Simulation summary

r²SCAN gives the Al vacancy on Al/Au-terminated fluorite AuAl2(110) (ideal cut) (remark: this method missed its lab check on pure metals' adatoms; this ideal face wouldn't be stable in equilibrium) a migration energy barrier in the [-110] direction of 0.49 eV, an activation energy for diffusion along [-110] (formation + migration), stoichiometric crystal at 300 °C of 1.11 eV, a migration barrier across [-110] of 0.49 eV and an activation energy for diffusion perpendicular to [-110] (formation + migration), stoichiometric crystal at 300 °C of 1.11 eV.

GGA-PBEsol predicts that interstitial O diffusion in 4H-SiC (path: the lowest for long-range travel within one plane, charge 0) (remark: not checked against measurements) has a migration barrier of 2.61 eV.